{"compound": "ordered Sn0.5Si0.5O2", "space_group": "Cmmm", "method": "LDA", "lattice constant a [Å]": 6.231, "lattice constant b [Å]": 6.385, "lattice constant c [Å]": 2.941, "density [g/cm³]": 5.984, "mean distance to the nearest neighbour [Å]": 1.827, "shortest distance between two atoms [Å]": 1.748}
{"compound": "ZrSSe", "space_group": "P3m1", "method": "rev-vdW-DF2", "lattice constant a [Å]": 3.709, "lattice constant c [Å]": 5.985}